First-principles data

Q: What does r²SCAN give for Lu2MgS4 [Pnma]?
A: The calculated energy gap is 2.3 eV.

Task: estimate the HSE result for ScInTe3 [R3m].
Answer: calculated energy gap 1.1 eV

Q: What does r²SCAN give for antiperovskite Ce3AlC?
A: The calculated energy gap is 0.0 eV.

Q: What does HSE give for FeHf7Zr8O32 [I-42m]?
A: The calculated energy gap is 2.0 eV.

Q: What does r²SCAN give for Ca2Rh3 [Cmce]?
A: The calculated energy gap is 0.0 eV.

Q: What does HSE give for K2TeS3 [P21/c]?
A: The calculated energy gap is 3.2 eV.

Task: estimate the HSE result for Y2SiSe [R-3m].
Answer: calculated energy gap 0.0 eV

Q: What does r2SCANh give for BiGa7Al24N32 [Cm]?
A: The calculated energy gap is 2.9 eV.

Q: What does HSE give for CsDyW2O8 [P2/c] (remark: 4f levels left out)?
A: The calculated energy gap is 5.3 eV.

Task: estimate the DD-r2SCANH with spin-orbit coupling result for CuZn2GaTe4 [I-42m].
Answer: calculated energy gap 1.6 eV

Q: What does HSE give for Sr2VO(PO4)2 [Cc]?
A: The calculated energy gap is 3.0 eV.

Task: estimate the r2SCANh result for Cd2SnGeP4 [I-4].
Answer: calculated energy gap 1.5 eV

Task: estimate the HSE result for Ba4Lu6O13 [Iba2].
Answer: calculated energy gap 3.8 eV

Task: estimate the DD-RSH-CAM with spin-orbit coupling result for Ta2Mo2O11 [R-3m].
Answer: calculated energy gap 5.4 eV

Task: estimate the GGA-PBEsol result for ScNi [Pm-3m].
Answer: calculated energy gap 0.0 eV

Q: What does DD-RSH-CAM with spin-orbit coupling give for MgMoN2 [P63/mmc]?
A: The calculated energy gap is 1.3 eV.